Computed values

| crystal | symmetry | method | remark | result |
|---|---|---|---|---|
| Mn15Ni8Si6 | Fm-3m | r²SCAN+rVV10 | the magnetic order is undecided | maximum magnetic moment on an individual atom 3.92 μB; net magnetization 1.53 T; magnitude of the spin polarization at the Fermi level 4 % |
| SrCoN | Cmcm | r2SCAN | - | maximum magnetic moment on an individual atom 1.42 μB; net magnetization 0.00 T; lowest energy among non-FM spin configurations, referenced to FM -176.2 meV per magnetic atom |